When the (100) surface of PVO4 in I-4 (5.2 Å film) is calculated with PBE, the ionization potential is 5.64 eV. We ran PBE+D3(BJ) on neutral Se_S (site 2 of 3) in WMoS3Se in P3m1 (supercell size: 24 atoms, reference: pure elements) and found that its E_f is 0.47 eV. We ran PBEsol on the (110) surface of wilkmanite (Ni3Se4) in C2/m (6.9 Å film) and found that its N(E) within ~0.2 eV of EF is 0.541 states/eV per atom. We ran MACE-MPA-0 (machine-learned potential) on Pd2SeO in Fmmm and found that its compression modulus is 101 GPa. We ran HSE06@PBE on the (100) surface of Ga2AlPAs2 in I-4m2 (4.0 Å film) and found that its theoretical Eg^dir is 2.427 eV. When a (11-20)-oriented TaNbC2 surface in P-6m2 (4.5 Å thick film) is calculated with PET-MAD-S 1.6 (machine-learned potential), the surface energy is 2.97 J m⁻². When a (100) slab of VO2(R) (11.5 Å thick film) is calculated with PBEsol, the N(E) within ~0.2 eV of EF is 0.454 states/eV per atom, the spin polarization ratio near the Fermi energy is 95.39 % and the max. atomic spin moment ms is 1.256 μB. We ran r2SCAN on neutral V_Al (site 1 of 2) in GaAl2N3 in P3m1 (supercell size: 24 atoms, reference: pure elements) (remark: doubtful: it includes the strain energy of another functional's geometry) and found that its E_f is 9.10 eV. When SnBiSbTe4 in R3m is calculated with rev-vdW-DF2, the atomic volume is 33.6 Å³/atom. We ran r2SCAN on the (010) surface of Ge5STe4 in Cm (6.1 Å film) and found that its ionization potential is 4.84 eV. We ran PBEsol+D3(BJ) on a (11-20)-oriented MgZnSSe surface in P3m1 (6.1 Å thick film) and found that its ionization potential is 6.12 eV. When a 2D sheet of ZrTe2 in P-3m1 (1 monolayer) is calculated with LDA (VWN), the N(E) within ~0.2 eV of EF is 0.350 states/eV per atom. When CsRbCd2Br6 in Fm-3m is calculated with PBEsol, the E_f is -1.35 eV per atom. When HfTi2VO8 in Pm is calculated with PBEsol, the net magnetic moment μ is 0.08 Bohr magnetons per atom. We ran PBEsol on a (100)-oriented ZrO2 surface in P42/nmc (5.4 Å thick film) and found that its ionization potential is 4.74 eV. When KNaTa2O6 in R3 is calculated with r2SCAN, the CBM effective mass is 3.12 m0. When a 2D sheet of BiSbSTe2 in R3m (layer count 2) is calculated with LDA, the theoretical band gap is 0.32 eV. We ran r2SCAN on a 2D sheet of PtP2SnSe6 in C2 (1 monolayer) and found that its electron affinity (EA) is 4.48 eV. When Ta2Te2SeS in P3m1 is calculated with PBE+D3(BJ), the D_calc is 8.957 g/cm^3, the avg. NN distance rNN is 2.619 Å, the a is 3.506 Å, the unit cell dimension c is 12.68 Å, the mean Se–neighbor distance (3 nearest neighbors) is 2.591 Å and the mean Te–neighbor distance (3 nearest neighbors) is 2.792 Å. We ran PBE0@PBE on a neutral In vacancy (4-fold site) in InGaO3 in Cm (30-atom cell) and found that its theoretical occupied-unoccupied gap is 1.648 eV, its total spin magnetic moment of the cell is 3 μB and its max. atomic spin moment ms is 0.469 μB. We ran HSE06+D3(BJ) on Bi6Te5Se in P3m1 and found that its theoretical band gap is 0.14 eV. When a neutral Zn interstitial in ZnTe in F-43m (32-atom cell, Te-rich) is calculated with LDA (remark: doubtful: it includes the strain energy of another functional's geometry), the E_f is 2.34 eV. When SnZnSe2 in R3m is calculated with PBE+D3(BJ), the a is 3.979 Å, the unit cell dimension c is 23.48 Å, the D_calc is 5.292 g/cm^3, the avg. NN distance rNN is 2.563 Å and the mean layer spacing is 7.826 Å. When MoW2O9 in P-3m1 is calculated with PBEsol (remark: doubtful: the cell and its end members may not have kept one structure), the excess enthalpy over a mechanical mixture of Pm-3m WO3 and Pm-3m MoO3 is 1.488 meV atom⁻¹. When PtPdMg2 in C2/m is calculated with PBE, the a is 8.551 Å, the unit-cell edge length b is 3.012 Å, the unit cell dimension c is 5.272 Å, the D_calc is 8.736 g/cm^3, the avg. NN distance rNN is 2.723 Å and the angle between the a and c axes of the conventional cell is 101.4 deg. We ran PBEsol on Cs4Bi2AsCl3 in Cm and found that its E_f is -1.05 eV per atom. We ran r2SCAN on neutral V_Ge (site 2 of 2) in SnGe2SiO8 in P2 (24-atom supercell) and found that its theoretical largest energy gap near the Fermi level is 1.824 eV and its theoretical occupied-unoccupied gap is 0.252 eV. We ran PBE on a (100)-oriented TiVO4 surface in Cmmm (12.9 Å thick film) and found that its net magnetic moment μ is 0.17 Bohr magnetons per atom. We ran PET-MAD-S 1.6+D3(BJ) (machine-learned potential) on P substituting for Se in HfSe2 in P-3m1 (under -3% of biaxial strain in the (0001) plane, 1 in 18) and found that its energy of substitution is 1.84 eV. We ran PBE on Ni substituting for Li in LiFe2ZnAs2 in P4mm (1 in 4) and found that its energy of substitution is 1.11 eV. When the (010) surface of Ga3AlAs4 in Cm (4.0 Å film) is calculated with PBE, the ionization potential is 5.48 eV. We ran MACE-MPA-0+D3(BJ) (machine-learned potential) on GeSnSi2O8 in P3 (remark: doubtful: the cell and its end members may not have kept one structure) and found that its excess enthalpy over a mechanical mixture of P3 GeSi3O8 and P3 GeSn3O8 is 3.266 meV atom⁻¹.